We ran r²SCAN on HfRhIn in F-43m and found that its largest atomic magnetic moment is 0.19 Bohr magnetons, its magnetization is 0.13 T, its abs(P(E$_{F}$)) is 56 % and its ferromagnetic stabilization energy relative to the lowest competing magnetic order is 15 meV per magnetic atom.
When Cu$_{2}$Mn$_{3}$O$_{8}$ in C2/m is calculated with r²SCAN, the largest atomic magnetic moment is 2.47 Bohr magnetons and the ferromagnetic stabilization energy relative to the lowest competing magnetic order is -11 meV per magnetic atom.
We ran r²SCAN on U$_{2}$NiC$_{3}$ in P4/nmm and found that its largest atomic magnetic moment is 1.32 Bohr magnetons, its magnetization is 0.56 T, its abs(P(E$_{F}$)) is 57 % and its ferromagnetic stabilization energy relative to the lowest competing magnetic order is 6 meV per magnetic atom.
We ran PBE on Gd$_{3}$C$_{2}$Cl$_{3}$ in P2$_{1}$/m and found that its largest atomic magnetic moment is 6.78 Bohr magnetons, its magnetization is 0.00 T, its abs(P(E$_{F}$)) is 0.0 % and its ferromagnetic stabilization energy relative to the lowest competing magnetic order is -4 meV per magnetic atom.
When Ca$_{2}$VO$_{4}$ in P4$_{2}$/ncm is calculated with r²SCAN+U, the largest atomic magnetic moment is 0.76 Bohr magnetons, the magnetization is 0.00 T and the ferromagnetic stabilization energy relative to the lowest competing magnetic order is -40 meV per magnetic atom.
We ran PBE on GdPd$_{4}$Tl$_{3}$ in Im$\bar{3}$m and found that its largest atomic magnetic moment is 6.93 Bohr magnetons, its magnetization is 0.51 T, its abs(P(E$_{F}$)) is 5 % and its ferromagnetic stabilization energy relative to the lowest competing magnetic order is 0.0 meV per magnetic atom.
We ran r²SCAN on CsO$_{3}$ in P2$_{1}$/m and found that its largest atomic magnetic moment is 0.28 Bohr magnetons, its magnetization is 0.00 T and its ferromagnetic stabilization energy relative to the lowest competing magnetic order is -3 meV per magnetic atom.
We ran PBE on cubic double perovskite Ba$_{2}$SmIrO$_{6}$ (remark: 4f moments left out) and found that its largest atomic magnetic moment is 0.83 Bohr magnetons, its magnetization is 0.15 T, its abs(P(E$_{F}$)) is 100 % and its ferromagnetic stabilization energy relative to the lowest competing magnetic order is 27 meV per magnetic atom.